Computed values

| compound | symmetry | case | theory | remark | result |
|---|---|---|---|---|---|
| monoclinic HfO2 | P21/c | interstitial F next to interstitial H, charge +1, spin 1/2, about C1 symmetry, nucleus: F with 2 O at 2.12 to 2.29 Å and 3 Hf at 2.22 to 2.48 Å, part of the defect, 2.12 Å from the atom with the most spin | r2SCAN on HSE06 geometries | in a test radical the isotropic part was over 25% off the all-electron value | isotropic ¹⁹F hyperfine coupling a 335 MHz; axial ¹⁹F hyperfine coupling b (A∥ = a + 2b) 161 MHz |
| Si | - | Mo interstitial defect, charge +1, spin 1/2, about C3v symmetry, nucleus: Si with 4 Si at 2.34 to 2.35 Å, 4.83 Å from the atom with the most spin | DD-PBE0 on HSE06 geometries | sensitive to the k-mesh | net spin on the atom (in its Voronoi cell) 0.046 electrons |
| single W atom on freestanding 1T-HfSe2 monolayer with two Se vacancies at nearest sites on opposite faces | - | where the adatom comes to rest | r2SCAN+rVV10 | this method missed its lab check | distance from the sheet's mid-plane 1.73 Å |
| NH2 on W(110) with one threefold-hollow O per two surface W atoms in a (2×1) arrangement | - | associative (non-dissociative) adsorption at 0.88 nm⁻² | vdW-DF2 | - | shortest bond from adsorbate N to surface W 2.18 Å |
| pristine rutile TiO2(110) | - | reaction Ti* + 4 CF3COOH(g) → Ti vacancy holding 4 H + Ti(CF3COO)4(g) at a top Ti atom (originally bonded to 5 O), surface unit cell of 1.15 nm² | RPBE//r2SCAN+rVV10 | r2SCAN+rVV10 missed its lab check on which materials etch; sensitive to the slab's thickness | overall reaction energy per atom removed 0.22 eV |
| the reaction Mo((CH3)3CNH)(NH)* → Mo((CH3)3CNH2)N* on Mo/N-terminated β-Mo2N(001) | - | - | rev-vdW-DF2 | this method missed its lab check | activation barrier from the adsorbed reactant 2.33 eV |
| gas-phase reaction SiH(NMe2)3 → SiH2(NMe2)2 + MeN=CH2 | - | - | ωB97M-V//PBE0-D3(BJ) | not checked against measurements | activation enthalpy at 298 K (one step) 312.9 kJ/mol; Gibbs energy of activation at 298 K and 1 bar (one step) 314 kJ/mol; Gibbs energy of activation at 500 K and 1 bar (one step) 315 kJ/mol; Gibbs energy of activation at 700 K and 1 bar (one step) 317 kJ/mol |
| O at the Σ11 [1-10] symmetric tilt grain boundary with (113) boundary plane in fcc Ir | - | solute coverage 1.17 atoms/nm² | r²SCAN | this method missed its lab check | segregation energy from its most stable site in bulk Ir (negative if bound) (most stable site) -0.61 eV |
| alpha-quartz SiO2 | No. 154 | O interstitial paired with Hf replacing Si, charge 0, atom: O with 1 O at 1.54 Å, 1 Hf at 2.05 Å and 1 Si at 2.08 Å, part of the defect | r²SCAN | - | Bader charge of O (ground state) -0.65 e; change in the Bader charge of O (from the perfect crystal) 0.97 e |
| gas-phase dissociative ionization e⁻ + HfCl4(NCMe) → HfCl3(NCMe) + Cl⁺ + 2 e⁻ | - | NCMe: acetonitrile | r2SCAN-D4//ωB97X-D3(BJ) | not checked against measurements | thermochemical threshold energy at 0 K 17.51 eV |
| a-InGaZnO4 cooled at a rate of 270 × 10¹² K/s | - | Ga atom (bonded to 4 O; 3.96 Å from the defect) at an O vacancy (charge 0; the missing O was bonded to 2 In, 1 Ga and 1 Zn; nearest metals Ga at 1.5 Å, Zn at 2.2 Å, In at 2.3 Å, In at 2.8 Å and Ga at 3.3 Å) | HSE06 on r2SCAN geometries | such values missed their lab check; a learned potential made the glass; the sign means little, as η is near 1 | quadrupole coupling C_Q of ⁷¹Ga 12.4 MHz |
| *SiCl2F → *SiClF + *Cl on C54-TiSi2(111) (Si-terminated) | - | - | rev-vdW-DF2 | the saddle has no imaginary mode on a rigid slab | Si-Cl distance in the transition state (breaking bond) 3.82 Å; net Bader charge on the adsorbate in the transition state -0.91 e; zero-point correction to the forward barrier -0.01 eV |
| amorphous phase of In-Ga-Zn-O with 5:1:3 cation stoichiometry | - | O atom (bonded to 2 In and 1 Ga at 1.87 to 2.23 Å), defect-free, melt-quenched sample 1 | r²SCAN | such values missed their lab check; a learned potential made the glass | quadrupole coupling C_Q of ¹⁷O 3.67 MHz; field-gradient asymmetry η 0.69 |
| cubic Sc2O3 | Ia-3 | interstitial Cr | DD-RSH-CAM | a lower state may be missing; a further charge may be stable; the carriers may be the host's own; a charge may not be stable; this method missed its lab check | highest stable charge 4 e |
| amorphous In-Ga mixed oxide with a molar In-to-Ga ratio of 1:1 | - | O atom (neighbours Ga at 1.88 Å (which has 5 O), Ga at 2.02 Å (5 O), In at 2.20 Å (6 O), In at 2.23 Å (5 O)), melt-quench model no. 2, without defects, 1 eV smearing, energy calibration from the experimental ZnO peak position | r2SCAN with a full core hole | not checked against measurements; a learned potential made the glass | peak cross-section of the O K-edge absorption (1st of 3 peaks) 1.15 Mb; peak cross-section of the O K-edge absorption (2nd of 3 peaks) 1.04 Mb; peak cross-section of the O K-edge absorption (3rd of 3 peaks) 0.83 Mb |
| the reaction Ta((CH3)3CN)(NH3)* → Ta((CH3)3CN)* + NH3* on N-terminated ε-TaN(10-11) | - | - | harmonic transition-state theory on r2SCAN+rVV10//rev-vdW-DF2 | the same calculation in rev-vdW-DF2 missed its lab check on barriers; the barrier may be too low, as DFT didn't follow the whole path | log10 of the forward rate constant in s⁻¹ (200 °C) 4.3; log10 of the forward rate constant in s⁻¹ (300 °C) 5.8; log10 of the forward rate constant in s⁻¹ (400 °C) 6.9; log10 of the backward rate constant in s⁻¹ (300 °C, per site at unit coverages) 3.9 |
| N at the Σ9 (111)/(-1-15)[1-10] asymmetric tilt grain boundary in fcc Cu | - | most stable site, one solute atom per 1.00 nm² | r²SCAN | - | shortest N-Cu distance from the solute 1.90 Å; Bader charge of the N solute -1.22 e; Voronoi volume of the N solute 7.9 Å³ |
| a-Si3N4 slab terminated by NH2 (4.3 nm⁻²) and NH (4.3 nm⁻²) | - | RuO4 adsorbed on a full inhibitor layer of hexafluoroacetylacetone (enol) (bound by Hhfac + NH2* → C5HO2F6* + NH3; 1.7 per nm²), less one molecule per cell,, at a gas pressure of 10 Pa, in a 1.16 nm² simulation cell | transition-state theory on r2SCAN+rVV10 | not checked against measurements; one patch of a glass that a learned potential made; the slab has a lower form; with estimated vibrations | log10 of the equilibrium fractional coverage by the intact molecule, ignoring reactions (250 °C) -4.7 |
| the 180° domain wall on (10-10) in wurtzite AlP | - | the zigzag inversion boundary IDB* | r2SCAN+rVV10 | - | mean bond length of Al (inside a domain) 2.369 Å; mean bond length of Al (at the wall) 2.362 Å; mean bond length of Al (at the moving wall's transition state) 2.346 Å |
| Cl in place of one Rh atom 3.7 Å below the Rh(100) surface | - | - | RPBE on rescaled rev-vdW-DF2 geometries | the same calculation in rev-vdW-DF2 missed its lab check on pure metals | substitution energy (Cl taken from gaseous HCl minus ½ H2, Rh returned to solid Rh) 3.89 eV |
| beta-Ga2O3 | - | Cu replacing Ga, at the Ga site with 6 O neighbors (average distance 2.00 Å), spin moment 3 μB in the +1 charge state and 2 μB in the 0 charge state | HISS | from an extrapolated curve; such barriers missed their lab check, and real ones can be far lower | classical capture barrier from the configuration-coordinate curves (electron capture at charge +1) 1.92 eV |
| CHNH2* → CHNH* + H* on the Si-terminated CoSi2(111) surface | - | - | optB88-vdW//rev-vdW-DF2 | the same calculation in rev-vdW-DF2 missed its lab check | activation barrier from the adsorbed reactant 0.95 eV |
| gas-phase dissociative ionization e⁻ + AlBr3(NCMe) → AlBr2(NCMe)⁺ + Br + 2 e⁻ | - | NCMe: acetonitrile | PBE0-D3(BJ)//ωB97X-D3(BJ) | not checked against measurements | thermochemical threshold energy at 0 K 10.16 eV |
| the gas-phase dissociation In(allyl)Me → InMe + allyl | - | - | CCSD(T)//ωB97X-D3(BJ) | not checked against measurements | bond dissociation energy at 0 K 0.51 eV |